Calculated properties

SiF2* → SiF* + F* on Mo(111) by harmonic transition-state theory on r2SCAN+rVV10//rev-vdW-DF2 (remark: the same calculation in rev-vdW-DF2 missed its lab check on barriers) => log10 of the forward rate constant in s⁻¹ at 200 °C 9.8, log10 of the forward rate constant in s⁻¹ at 300 °C 10.3, log10 of the forward rate constant in s⁻¹ at 400 °C 10.7, log10 of the reverse reaction rate per site in s⁻¹ at unit coverages and 300 °C 7.6, log10 of the reaction probability per gas-surface collision at 300 °C 0.0
SiCl(CH3)3* dissociation into SiCl(CH3)2* and CH3* on Ru(0001) by harmonic transition-state theory on rev-vdW-DF2 (remark: this method missed its lab check on barriers; only an estimate, as no saddle converged; further bonds break past the saddle) => log10 of the forward rate constant in s⁻¹ at 200 °C 2.1, log10 of the forward rate constant in s⁻¹ at 300 °C 3.6, log10 of the forward rate constant in s⁻¹ at 400 °C 4.7, log10 of the reverse reaction rate per site in s⁻¹ at unit coverages and 300 °C -5.5, log10 of the reaction probability per gas-surface collision at 300 °C -6.5